## a single Ir adatom on Mo(110)
r²SCAN+rVV10 results
distance to the nearest Mo atom (at its lowest site): 2.42 Å
height above the clean surface's outermost atom (at its lowest site): 1.80 Å
Bader charge (at its lowest site): -0.86 e
magnitude of its Hirshfeld spin moment (at its lowest site): 0.00 μB